Simulation summary

r²SCAN-D4//ωB97X-D3(BJ) predicts that the gas-phase dissociative ionization e⁻ + ZrMe3 → ZrMe2⁺ + CH3 + 2 e⁻ (remark: not checked against measurements) has a thermochemical threshold energy at 0 K of 9.20 eV.
CCSD(T)//ωB97X-D3(BJ) gives the gas-phase ion-pair formation e⁻ + Si(vinyl)Cl2 → SiCl2⁻ + C2H3⁺ + e⁻ (remark: not checked against measurements) a thermochemical threshold energy at 0 K of 9.81 eV.
CCSD(T)//ωB97X-D3(BJ) gives the SiH2F + Cl⁺ + 2e⁻ channel in the electron ionization of gas-phase SiH2FCl (remark: not checked against measurements) a thermochemical threshold energy at 0 K of 17.79 eV.
r²SCAN-D4//ωB97X-D3(BJ) predicts that the process CdI(g) + e⁻ → Cd⁺(g) + I(g) + 2e⁻ (remark: not checked against measurements) has a thermochemical threshold energy at 0 K of 10.05 eV.
r²SCAN-D4//ωB97X-D3(BJ) predicts that the F-loss channel forming CrF2⁻ in DEA to gaseous CrF3 (remark: not checked against measurements) has a thermochemical threshold energy at 0 K of 3.26 eV.
r²SCAN-D4//ωB97X-D3(BJ) predicts that the gas-phase dissociative electron attachment e⁻ + AsO2(OH) → AsO(OH)⁻ + O (remark: not checked against measurements) has a thermochemical threshold energy at 0 K of 2.01 eV.
CCSD(T)//ωB97X-D3(BJ) predicts that the process RuS(g) + e⁻ → Ru⁺(g) + S(g) + 2e⁻ (remark: not checked against measurements; a large triples correction; includes a large, rough spin-orbit shift; an atom's spin-orbit lowering may be too small) has a thermochemical threshold energy at 0 K of 11.20 eV.
r²SCAN-D4//ωB97X-D3(BJ) predicts that the gas-phase dissociative electron attachment e⁻ + BCl(OMe) → BCl⁻ + OCH3 (remark: not checked against measurements) has a thermochemical threshold energy at 0 K of 4.12 eV.
r²SCAN-D4//ωB97X-D3(BJ) predicts that the gas-phase dissociative ionization e⁻ + Ru(O)H2 → Ru(O)H + H⁺ + 2 e⁻ (remark: not checked against measurements) has a thermochemical threshold energy at 0 K of 16.41 eV.
ωB97M-V//ωB97X-D3(BJ) gives the ionizing electron–Co(SiH3)(CO)4 collision in the gas phase that yields the Co(SiH3)(CO)3 cation, a neutral CO fragment and 2 free electrons (remark: not checked against measurements; far from the other functionals; the double hybrid and the other functionals disagree) a thermochemical threshold energy at 0 K of 8.52 eV.
PBE0-D3(BJ)//ωB97X-D3(BJ) predicts that the gas-phase dissociative electron attachment e⁻ + Sn(tBu)(NMe2)2 → Sn(NMe2)2 + tBu⁻ (remark: not checked against measurements) has a thermochemical threshold energy at 0 K of 0.78 eV.
PBE0-D3(BJ)//ωB97X-D3(BJ) predicts that the gas-phase dissociative electron attachment e⁻ + AsMe3 → AsMe2⁻ + CH3 (remark: not checked against measurements) has a thermochemical threshold energy at 0 K of 2.12 eV.
r²SCAN-D4//ωB97X-D3(BJ) gives the gas-phase dissociative electron attachment e⁻ + Ta(NMe2)4 → Ta(NMe2)3⁻ + NMe2 (remark: not checked against measurements) a thermochemical threshold energy at 0 K of 3.48 eV.
B2GP-PLYP-D3(BJ)//ωB97X-D3(BJ) gives the WCl4(AsH3)⁺ + O + 2e⁻ channel in electron ionization of gaseous WOCl4(AsH3) (remark: not checked against measurements) a thermochemical threshold energy at 0 K of 13.70 eV.
r²SCAN-D4//ωB97X-D3(BJ) predicts that the gas-phase dissociative ionization e⁻ + Hf(NH2)(NMe2) → Hf(NH2) + NMe2⁺ + 2 e⁻ (remark: not checked against measurements; a ground state's spin is unsure; the ion is taken intact, though it has a lower isomer) has a thermochemical threshold energy at 0 K of 12.28 eV.
B2GP-PLYP-D3(BJ)//ωB97X-D3(BJ) predicts that the gas-phase dissociative electron attachment e⁻ + SiMeI3 → SiI3⁻ + CH3 (remark: not checked against measurements) has a thermochemical threshold energy at 0 K of 0.37 eV.
ωB97M-V//ωB97X-D3(BJ) gives the FeCl(CO)⁺ + Cl + 2e⁻ channel in electron ionization of gaseous FeCl2(CO) (remark: not checked against measurements) a thermochemical threshold energy at 0 K of 11.75 eV.
r²SCAN-D4//ωB97X-D3(BJ) gives the gas-phase ion-pair formation e⁻ + SnMeBr3 → SnMeBr2⁺ + Br⁻ + e⁻ (remark: not checked against measurements) a thermochemical threshold energy at 0 K of 7.47 eV.
ωB97M-V//ωB97X-D3(BJ) predicts that the gas-phase dissociative electron attachment e⁻ + SiH3CH2SiH2Me → SiH3CH2SiHCH3 + H⁻ (parent molecule: 1,3-disilabutane) (remark: not checked against measurements) has a thermochemical threshold energy at 0 K of 3.21 eV.
PBE0-D3(BJ)//ωB97X-D3(BJ) predicts that the gas-phase dissociative ionization e⁻ + Al(allyl)Me2 → AlMe2 + allyl⁺ + 2 e⁻ (remark: not checked against measurements) has a thermochemical threshold energy at 0 K of 10.98 eV.
ωB97M-V//ωB97X-D3(BJ) gives the gas-phase dissociative ionization e⁻ + TaCl3(OH) → TaCl3 + OH⁺ + 2 e⁻ (remark: not checked against measurements; a ground state's spin is unsure; spin-contaminated) a thermochemical threshold energy at 0 K of 17.78 eV.
CCSD(T)//ωB97X-D3(BJ) predicts that the gas-phase ion-pair formation e⁻ + GaMe(NMe2) → Ga(NMe2)⁺ + CH3⁻ + e⁻ (remark: not checked against measurements) has a thermochemical threshold energy at 0 K of 8.57 eV.
r²SCAN-D4//ωB97X-D3(BJ) predicts that the gas-phase dissociative electron attachment e⁻ + GaMe(hfac) → GaMe + hfac⁻ (hfac: hexafluoroacetylacetonato) (remark: not checked against measurements) has a thermochemical threshold energy at 0 K of -0.51 eV.
B2GP-PLYP-D3(BJ)//ωB97X-D3(BJ) predicts that dissociative attachment (e + NiF → Ni⁻ + F, gas phase) (remark: not checked against measurements) has a thermochemical threshold energy at 0 K of 3.33 eV.